Computed values

DFT-r2SCAN run on monoclinic HfO2 (P21/c), In on Hf's site next to N on O's site, charge +4, at a 3-fold site of O, C1 symmetry, local vibrational mode: the highest of 3, mainly a stretch of O-N (remark: the structure may be metastable in r2SCAN) finished: fraction of the mode's kinetic energy localized on the defect's N atom = 0.57, squared amplitude of the normalised mass-weighted eigenvector on one O atom at a distance of 1.25 Å from the defect N = 0.41
B2GP-PLYP-D3(BJ)//ωB97X-D3(BJ) run on gas-phase electron-impact dissociative ionization CdF + e⁻ → Cd⁺ + F + 2e⁻ (remark: not checked against measurements) finished: thermodynamic energy threshold E_thr at 0 K = 11.30 eV
r2SCAN+rVV10 run on a 5-layer stack of BN in Ab Ca Bc Cb Ba stacking, sites lettered from the bottom, anions in capitals (remark: not checked against measurements) finished: atom-averaged electrostatic potential of layer 2 minus that of layer 1 (counting from the bottom) = -93.9 mV, sheet density of electrons donated by layer 1 to layer 2 above = 2.94 ×10¹² cm⁻², atom-averaged electrostatic potential of layer 3 minus that of layer 2 (counting from the bottom) = -119.5 mV, sheet density of electrons donated by layer 2 to layer 3 above = 3.22 ×10¹² cm⁻², atom-averaged electrostatic potential of layer 4 minus that of layer 3 (counting from the bottom) = -1.9 mV, sheet density of electrons donated by layer 3 to layer 4 above = 0.00 ×10¹² cm⁻²
DFT-HSE06 run on stack of amorphous HfO2 and amorphous SiO2 between TiN(001) electrodes with 1.7 more O per nm², interface 2 (with the amorphous SiO2) (remark: one small model of the interface; this method failed its lab check on electron barriers) finished: hole Schottky barrier height at the metal/oxide interface = 4.47 eV
HSE06-D3(BJ)//r2SCAN+rVV10 run on otherwise H-saturated 4H-SiC(000-1), reaction BH3(g) → BH2* + H* (dissociative adsorption) at two neighbouring top atoms (bare C and bare C), in-plane supercell area 0.98 nm² (remark: not checked against measurements) finished: E_ads of the unreacted molecule (negative = bound) = -1.09 eV, reaction energy from separated reactants to product = -4.83 eV
r2SCAN+rVV10 run on orthorhombic (Pca2_1) Hf0.5Zr0.5O2(001) ferroelectric capacitor with Mo(110) electrodes at zero bias, 8 cation planes thick, ordered alloy, bcc Mo strained to fit the film, abrupt single-domain model, polarization counted from cubic fluorite, with 1 O removed for each outermost cation at its top interface, polarized away from the top interface, at the interface that the polarization points toward (remark: not checked against measurements) finished: number of contacts from film Hf to electrode Mo, normalized by interface area = 13.9 per nm², shortest Hf(film)–Mo(electrode) distance = 2.80 Å, average contact length d_avg from hafnium in the film to molybdenum in the electrode = 3.25 Å
r2SCAN + T-matrix and Boltzmann transport run on diamond cubic Si (Fd-3m), N on Si's site, neutral, 1 unpaired electron, N relaxed off the site, 1e20 defects/cm³ (remark: this method missed its lab check; leaves out scattering by the defect's spin or reorientation) finished: average inverse relaxation time for phonon-defect scattering at 1 THz = 0.13 ns⁻¹, average inverse relaxation time for phonon-defect scattering at 1.5 THz = 0.71 ns⁻¹, average inverse relaxation time for phonon-defect scattering at 2 THz = 2.6 ns⁻¹, average inverse relaxation time for phonon-defect scattering at 3 THz = 29 ns⁻¹, average inverse relaxation time for phonon-defect scattering at 4 THz = 86 ns⁻¹, average inverse relaxation time for phonon-defect scattering at 6 THz = 130 ns⁻¹
B2GP-PLYP-D3(BJ)//ωB97X-D3(BJ) run on gaseous FeCl2(CO)3, name: tricarbonyldichloroiron (remark: not checked against measurements; a ground state's spin is unsure) finished: vertical ionization potential = 9.03 eV, IE_ad = 8.71 eV
r2SCAN+rVV10 run on polar orthorhombic (Pca21) Hf0.5Zr0.5O2 with Al on 12.5% of the cation sites, Ti on 6.25% of the cation sites and compensating vacancies on 3.12% of the O sites, stress-free, one quasi-random Hf13Zr13Al4Ti2O62 cell, single domain, axis 1 the long one and 3 along the polarization as counted from fluorite (remark: not checked against measurements; a more distorted form of the stress-free polar phase is lower) finished: elastic tensor component C44 = 69 GPa, elastic tensor component C55 = 41 GPa, elastic tensor component C66 = 86 GPa
ωB97M-V/SMD//B3LYP-D4 with no outer waters run on [NiF4(H2O)2]2- in aqueous media, distorted octahedral, triplet (remark: a species may have a lower form) finished: orbital energy of the HOMO = -9.800 eV, LUMO level (possibly a diffuse orbital) = 0.978 eV, implicit solvation energy = -923.2 kJ mol⁻¹, dipole moment (origin at the center of mass) = 6.72 D
DFT-HSE06 run on polar Pca2₁ phase of ZrO2 with 6.25 cat.% Sm and compensating vacancies on 1.56% of O sites, 0 GPa, Zr30Sm2O63 quasirandom supercell, single configuration, single domain, 1-axis on the long axis, 3-axis on the polarization vector as defined from cubic fluorite (remark: not checked against measurements) finished: piezoelectric modulus d33 = -1.7 pm/V, piezoelectric modulus d31 = -3.8 pm/V, piezoelectric modulus d32 = -2.7 pm/V, piezoelectric modulus d15 = -4.4 pm/V, piezoelectric modulus d24 = 7.4 pm/V, d33,f (clamped film, along c) = -3.62 pm/V
DFT (LDA) run on monoclinic (P21/c) HfO2 with Nd on 6.25% of the cation sites and compensating vacancies on 1.56% of the O sites, clamped to the polar phase's (111) plane at +2% biaxial strain, in its own lowest orientation, one quasi-random Hf30Nd2O63 cell (remark: not checked against measurements) finished: shortest cell edge in the pseudocubic setting = 4.920 Å, intermediate-length cell edge in the pseudocubic setting = 5.071 Å, longest pseudocubic lattice constant = 5.281 Å